Simulation summary

Within PBEsol+D3(BJ), AgGaP$_{2}$Se$_{5}$S (P1, triclinic) is found to have a ΔE$_{f}$ of -0.2 eV per atom.
Within LDA, ScRhPt2 (P4/mmm, No. 123) is found to have a ΔE$_{f}$ of -0.9 eV per atom.
In3GaP4 (P-43m) was studied in PBEsol, where its ΔE$_{f}$ equals -0.2 eV per atom.
Within r²SCAN, SrSnF6 (Fm-3m) is found to have a ΔE$_{f}$ of -3.3 eV per atom.
Within HSE06, Y$_{2}$GaSi$_{2}$ (Immm, orthorhombic) is found to have a ΔE$_{f}$ of -0.8 eV per atom.
VMo$_{2}$N$_{3}$ (R32, rhombohedral) was studied in LDA, where its ΔE$_{f}$ equals -1.1 eV per atom.
Sn4Te3S2Se3 (Cm) was studied in BEEF-vdW (remark: doubtful: it relaxed to a cell whose proportions differ from the given one's by over 8%), where its ΔE$_{f}$ equals -0.2 eV per atom.
WTiSiGe$_{3}$ (Amm2, orthorhombic) was studied in PBEsol, where its ΔE$_{f}$ equals -0.3 eV per atom.